Simulation summary

Q: What does DFT (r2SCAN) give for RbTlBe2F6 (space group Imma, No. 74)?
A: The electrons per atom (filled shells, F 2p) is 5.6 and the band centre from the valence band top (filled shells, F 2p) is -2.84 eV.

Q: What does DFT (r2SCAN) give for Sc5SiS5 (space group C2/m)?
A: The elastic constant (C46) is -1.0 GPa.

Task: estimate the DFT (r2SCAN) result for La4GaGe2 (space group I-42d, No. 122) (remark: metallic, and in good metals electrons carry most of the heat).
Answer: bulk over shear modulus 2.54, longitudinal sound speed 3.50 km/s, transverse sound speed 1.78 km/s, mean sound speed 1.99 km/s, Debye temperature 192 K and minimum lattice thermal conductivity 0.41 W/(m K)

Task: estimate the r2SCAN+rVV10 shifted to the HSE06 gap result for Mn9Te8 (space group P1).
Answer: refractive index at 589 nm (at 41° from a) 3.40, refractive index at 589 nm (at 4° from c) 3.56 and refractive index at 589 nm (at 38° from b) 3.64

Q: What does DFT (r2SCAN) give for Ti4Nb2In2C (space group I4/mmm, No. 139)?
A: The plasma frequency is 2.78 eV, the rms Fermi velocity is 2.82 ×10⁵ m/s, the resistivity times mean free path is 18.9 ×10⁻¹⁶ Ω m², the lowest plasma frequency is 2.33 eV, the highest plasma frequency is 2.98 eV and the resistivity times mean free path along best axis is 16.7 ×10⁻¹⁶ Ω m².

Task: estimate the DFT (r2SCAN) result for Ba2VO3(PO4) (space group Cm, No. 8).
Answer: mean Bader basin volume (Ba) 26.4 Å³, mean Bader basin volume (V) 7.8 Å³, mean Bader basin volume (P) 2.9 Å³ and mean Bader basin volume (O) 18.3 Å³

Task: estimate the DFT (r2SCAN) result for Y4AuO7 (space group C2/m).
Answer: wavelength (dip in reflectance) 660 nm and reflectance (dip in reflectance) 10 %

Task: estimate the r2SCAN+U shifted to the HSE06 gap result for RbGaUBr6 (space group P-31c).
Answer: refractive index at long wavelengths 1.80, electronic permittivity 3.24, refractive index at 589 nm 1.86, birefringence at long wavelengths 0.062, birefringence at 589 nm 0.086 and onset of direct absorption at 1 per μm 2.65 eV

Q: What does DFT (r2SCAN) give for Cd2PdPuO6 (space group C2/m, No. 12)?
A: The volume is 13.9 Å³ per atom.

Task: estimate the hybrid DFT (HSE06) result for C11H8Cl2N2O2 (space group P-1, No. 2).
Answer: calculated band gap 3.53 eV

Q: What does DFT (r2SCAN) give for Zn2SiO5 (space group Imm2, No. 44)?
A: The gap slope with pressure is 60.5 meV/GPa, the calculated gap slope with log volume is -6.06 eV, the calculated least direct gap slope with log volume is -6.13 eV and the hydrostatic bulk modulus is 100 GPa.

Task: estimate the r2SCAN+U shifted to the HSE06 gap result for K3TiF6 (space group P-1, No. 2).
Answer: refractive index at long wavelengths 1.43, electronic permittivity 2.03, refractive index at 589 nm 1.43, birefringence at long wavelengths 0.011, birefringence at 589 nm 0.012 and Abbe number 83

Q: What does DFT (r2SCAN) give for Ba3CaSn2O9 (space group P-3m1, No. 164)?
A: The resistivity times mean free path along worst axis is 153 ×10⁻¹⁶ Ω m² and the spin polarisation of current is -100 %.

Task: estimate the DFT (r2SCAN) result for La2Ni3GaGe4 (space group P-4m2, No. 115).
Answer: states at the Fermi level per eV per atom of its element (Ge 4p) 0.26

Task: estimate the DFT (r2SCAN) result for Li4Ge5O12 (space group P-1, No. 2).
Answer: formation energy -2.00 eV per atom

Task: estimate the hybrid DFT (HSE06) result for SnSe (space group I4mm, No. 107).
Answer: calculated band gap 0.28 eV
In experiments on SnSe (orthorhombic, Pnma), the band gap is 0.9 eV.